DFT results

The reaction MoO2Br2 → MoO2Br* + Br* at a full inhibitor layer of butanethiol (bound by BuSH → C4H9S* + ½ H2; 5.6 per nm²) on clean (100) surface of TiN (1.78 nm² cell, gas at 10 Pa) was studied in transition-state theory on optB88-vdW//r²SCAN+rVV10 (remark: not checked against measurements; from a constrained structure, not a true saddle; other bonds change too; the inhibitors move aside, over an unknown barrier; the reference layer relaxed to a lower form; the top is only an upper limit; the top may be a constrained point on the way into the layer; with estimated vibrations), where its log10 of the net rate per site in s⁻¹, ignoring competing reactions (250 °C) equals -10.9 and its log10 of the net rate per site in s⁻¹, ignoring competing reactions (400 °C) equals -8.8.
H2 adsorbed on β-Si3N4(0001) with 6.0 OH and 6.0 NH per nm², carrying the product of O-H* + Ru(acac)2(CO)2 → O-Ru(acac)(CO)2* + Hacac (1.50 nm² cell) was studied in rev-vdW-DF2//r²SCAN+rVV10 (remark: not checked against measurements; the precursor's own reaction is doubtful; the slab has a lower form), where its molecular adsorption energy (negative if bound) equals -0.33 eV.